Compound  Symmetry  System  Method  Remark  Surface energy per unit area [J m⁻²]
Ta-Pd compound TaPd₂  I4/mmm  (001) facet, 8.4 Å film  HSE06  doubtful: it includes the strain energy of another functional's geometry  2.27
La5PtZn4  P4/mmm  (101) surface, 14.5 Å film  PET-OMat-S (machine-learned potential)  -  0.72